With DFT-HSE06, we obtain for ilmenite-type MgGeO<sub>3</sub> a bulk modulus in HSE06 of 188.6 GPa, a shear modulus in HSE06 of 106 GPa and a Young's modulus in HSE06 of 269 GPa. In the lab, it shows a bulk modulus of 195 GPa (ilmenite, powder, isothermal, diamond anvil cell XRD).
With DFT-r2SCAN, we obtain for Sc<sub>3</sub>Se<sub>2</sub> (Pnma) a density of 4.87 g/cm³, an energy above competing phases of 20 meV/atom, a cohesive energy of 4.88 eV/atom and a states at Fermi level of 0.39 per eV per atom.
With r2SCAN+rVV10, we obtain for Rb<sub>3</sub>HTe (Pm-3m) a formation energy of -0.9 eV per atom.
Calculations on Co3Ga2Ge (Cmmm) with r2SCAN+DMFT at 600 K with a fixed double counting yield a magnetic ions' share of the states at the poorer edge of the gap by DMFT, taken as 0 if there is no gap or a wide band sets it of 0.00 %.
With r2SCAN+DMFT at 600 K with a fixed double counting, we obtain for tetragonal Mn<sub>2</sub>B (I4/mcm) a magnetic ions' share of the states at the poorer edge of the gap by DMFT, taken as 0 if there is no gap or a wide band sets it of 0.00 %.
Calculations on Ca<sub>3</sub>Ni<sub>2</sub>Ge<sub>3</sub> (Cmcm) with DFT-r2SCAN yield a formation energy of -0.6 eV per atom.
Calculations on a TiCoBi(1 1 0) slab (F-43m) (spin polarization neglected) with DFT-PBEsol yield an ionization energy of 4.3 eV.
With DFT-r2SCAN, we obtain for the (110) surface of HfMoSi (Pnma) a surface energy of 2.6 J/m².
With derived from diffusion Monte Carlo on cohesion (with LDA's fixed nodes) and from the RPA on formation and cohesion (on r2SCAN's orbitals), we obtain for SrAl<sub>2</sub>As<sub>2</sub>O<sub>7</sub> (R32) a shortfall of the RPA's cohesive energy of 0.21 eV per atom.
With r2SCAN+rVV10, we obtain for a Mg<sub>5</sub>Te<sub>4</sub>Se(11-20) slab (P3m1) an ionization energy of 6.1 eV.
With r2SCAN+rVV10, harmonic, we obtain for K<sub>2</sub>Na<sub>4</sub>Zn<sub>2</sub>O<sub>5</sub> (P4<sub>2</sub>/mnm) (element: K) a lowest optical phonon at Γ (negative if imaginary) by r2SCAN of -32 cm⁻¹, a highest phonon at Γ without the LO shift by r2SCAN of 720 cm⁻¹, a lowest phonon among the waves that double the cell (negative if imaginary) by r2SCAN of -29 cm⁻¹, a most imaginary phonon (negative, or 0 if there is none) by r2SCAN of -32 cm⁻¹ and a top of the phonon spectrum by r2SCAN of 729 cm⁻¹.
With DFT-HSE06, we obtain for Ba<sub>3</sub>Al<sub>3</sub>N<sub>5</sub> (P-1) a calculated least direct gap of 2.95 eV.